Calculated properties

compound; space group; theory; B_0 [GPa]
Ti3Se; No. 223; PET-OMat-S (machine-learned potential); 100
Cs2SnHg2Te4; No. 12; SevenNet-0 (machine-learned potential); 15
Au4SnSiSb2; Imma; PBEsol; 100
Sb4Sc3BiSe6Te6; No. 6; PET-OMAD-S+D3(BJ) (machine-learned potential); 49